Computed values

monoclinic Mg-Al-Cd compound Mg3Al3Cd (#8) by DFT-LDA -> avg. distance from Al to its 12 NNs 2.962 angstrom, avg. distance from Cd to its 12 NNs 3.023 angstrom